Q: What does DFT (PBEsol) give for ordered Si₀.₅Ge₀.₅ in Pmna, #53 (-3% biaxial strain parallel to (001))?
A: The E_strain is 19.27 meV atom⁻¹ and the average in-plane normal stress (+ tensile, − compressive) is -4.969 GPa.

Task: estimate the DFT (PBEsol) result for PbGeSi14 in P-42m (+1% biaxial strain in the (100) plane).
Answer: lattice parameter c 11.17 Å, crystal density 3.270 g/cm^3, mean nearest-neighbour (NN) spacing 2.387 Å, shortest bond length from Ge to its first coordination sphere 2.393 Å, longest Ge–neighbour distance in the first coordination sphere 2.393 Å and relative change in the (100) interplanar spacing -0.862 %

Q: What does DFT (r2SCAN) give for TiLa₂MgO₆ in P4/mmm, #123?
A: The crystal density is 6.180 g/cm^3, the mean nearest-neighbour (NN) spacing is 2.075 Å, the a is 3.901 Å, the lattice parameter c is 7.874 Å and the average Ti-site bond length (6 nearest neighbors) is 1.937 Å.

Q: What does HSE06@PBE give for AlGaIn₂S₆ in R3, #146 (R3 atomic arrangement with 62% mixed pairs)?
A: The theoretical band gap is 1.7 eV.

Q: What does DFT (PBE) give for VTiO₄ in I4̄m2, #119?
A: The net magnetic moment μ is 0.2 μ_B/atom.

Task: estimate the DFT (PBE) result for LuHf in P6̄m2, #187 (in the unit cell of HfZr).
Answer: electronic density of states near the Fermi level (within about 0.2 eV) 1.244 states/eV per atom and mean Fermi velocity ⟨v_F⟩ 2.802 10⁵ m/s

Task: estimate the DFT-LDA result for GaInNAs in Pmm2, #25.
Answer: electronic density of states near the Fermi level (within about 0.2 eV) 0.241 states/eV per atom and mean Fermi velocity ⟨v_F⟩ 5.219 10⁵ m/s

Task: estimate the DFT (PBEsol) result for GaAuSe₂ in P3m1, #156.
Answer: a 4.194 Å, lattice parameter c 6.654 Å, crystal density 6.958 g/cm^3 and mean nearest-neighbour (NN) spacing 2.480 Å

Task: estimate the rSCAN result for NbWCSi in R3m, #160.
Answer: electronic density of states near the Fermi level (within about 0.2 eV) 0.747 states/eV per atom and mean Fermi velocity ⟨v_F⟩ 4.031 10⁵ m/s

Q: What does MACE-MPA-0 (machine-learned potential) give for BaSrHf2O6 in Amm2 (remark: without LO-TO splitting)?
A: The highest optical phonon frequency at Γ is 705 cm^-1.

Q: What does DFT (PBEsol) give for Mo₂WN₃ in C2/m, #12?
A: The formation energy per atom is -0.5 eV atom⁻¹.

Task: estimate the RPBE result for potassium hexafluoroarsenate in R3̄, #148 (in the unit cell of RbAsF₆).
Answer: theoretical band gap 5.2 eV

Task: estimate the PBE+D3(BJ) result for ZrSSe in P3̄m1, #164 (remark: doubtful).
Answer: electronic density of states near the Fermi level (within about 0.2 eV) 0.225 states/eV per atom

Q: What does DFT (PBE) give for hafnium nitride in P6₃/mmc, #194 ([0001] axis strained uniaxially by +2.4%)?
A: The electronic density of states near the Fermi level (within about 0.2 eV) is 0.289 states/eV per atom, the E_strain is 10.12 meV atom⁻¹ and the uniaxial normal stress (compression negative) is 11.31 GPa.

Q: What does Stillinger-Weber (force field) give for ordered CdS₀.₇₅Te₀.₂₅ in Cm, #8 (at 4 GPa)?
A: The volume per atom is 25 A^3/atom.

Task: estimate the DFT-LDA result for a two-dimensional structure of tin ditelluride (remark: doubtful).
Answer: electronic density of states near the Fermi level (within about 0.2 eV) 0.522 states/eV per atom